Simulation summary

1. aqueous [Zn(C7H6N2)(H2O)5]²⁺, octahedral, singlet, ligand bound by 1 ring N, protonated at ring N; ligand, in any protonation state: benzimidazole: ωB97M-V/SMD//B3LYP-D4 with no outer waters Wiberg bond order from Zn to the ligand's ring N 0.18, lowest Wiberg bond order from Zn to water 0.10, highest Wiberg bond order from Zn to water 0.11
2. formation of Co(TMEDA)Cl* and Al(CH3)2Cl2* from Co(TMEDA)Cl2* and Al(CH3)2Cl* over Al/Co-terminated CoAl(110), tmeda: tetramethylethylenediamine: harmonic transition-state theory on optB88-vdW//rev-vdW-DF2 (remark: the same calculation in rev-vdW-DF2 missed its lab check on barriers; a bond is so stretched that an adsorbate may be little more than its pieces; a pose with a barely broken bond is lower; close to its periodic image, so may depend on the cell's size; only an estimate, as no saddle converged; further bonds break past the saddle) log10 of the backward rate constant in s⁻¹ (300 °C, per site at unit coverages) -1.9
3. bare Si(100), with buckled dimers (p(2×2)) versus methylated amorphous SiO2 (a model of SiOCH), with 2.8 Si-CH3 and 1.4 OH per nm², initial uptake of SiH4 with no inhibitor, precursor at 10 Pa: transition-state theory on HSE06-D3(BJ)//r2SCAN+rVV10 (no better than guessing on published processes) (remark: r2SCAN+rVV10 missed its lab check on sticking probabilities; first steps on ideal surfaces, not a film's selectivity; one patch of a glass that a learned potential made; the slab may have a lower form; this approach missed its lab check on selectivity) log10 of the uptake rate on bare Si over that on SiOCH (400 °C) 11.0, log10 of the uptake rate on bare Si over that on SiOCH (500 °C) 9.4, log10 of the uptake rate on bare Si over that on SiOCH (600 °C) 7.5
4. rutile SnO2 (P4_2/mnm), W at an interstitial site (W_i): HSE06 (remark: a lower state may be missing; spin-orbit coupling matters here, and is left out; less sure for a partly filled d or f shell; the host's gap may be too narrow; this method missed its lab check) transition level above valence band (+4/+3) 2.10 eV, transition level below conduction band (+4/+3) 0.76 eV
5. gaseous MnO(OH)2, name: dihydroxooxomanganese: ωB97X-D3(BJ) zero-point energy 0.783 eV, lowest harmonic wavenumber 136 cm-1, highest harmonic wavenumber 3904 cm-1
6. *TiH(NH2)Cl → *TiH(NH2) + *Cl on the N/Ti-terminated TiN(100) facet: harmonic transition-state theory on rev-vdW-DF2 (remark: this method missed its lab check on barriers) log10 of the forward rate constant in s⁻¹ (200 °C) -0.7, log10 of the forward rate constant in s⁻¹ (300 °C) 1.7, log10 of the forward rate constant in s⁻¹ (400 °C) 3.3, log10 of the backward rate constant in s⁻¹ (300 °C, per site at unit coverages) 10.9
7. TiTaN2 (I4_1/amd), substitutional Mo on the Ti site (MoTi), an ordered alloy: optB86b-vdW on r2SCAN geometries (remark: not checked against measurements) solution energy (against bulk Mo and bulk Ti) 3.30 eV
8. GaN (P63mc), ordered alloy with Al on 1 of 4 Ga sites, wurtzite structure, neutral Ga3AlN4 cell of symmetry P3m1, Al fills whole (0001) planes, in tension along [0001], other stresses relaxed: r2SCAN (remark: on a k-mesh that may miss the band edges) computed band gap (from the highest filled to the lowest empty level, so zero if the guest adds carriers, at 12.5% tensile strain) 1.37 eV, computed band gap (from the highest filled to the lowest empty level, so zero if the guest adds carriers, at 14% tensile strain) 1.24 eV, computed band gap (from the highest filled to the lowest empty level, so zero if the guest adds carriers, at 14.5% tensile strain) 1.21 eV, computed band gap (from the highest filled to the lowest empty level, so zero if the guest adds carriers, at 15% tensile strain) 1.20 eV, computed band gap (from the highest filled to the lowest empty level, so zero if the guest adds carriers, at 15.6% tensile strain) 1.17 eV, computed band gap (from the highest filled to the lowest empty level, so zero if the guest adds carriers, at 16.2% tensile strain) 1.16 eV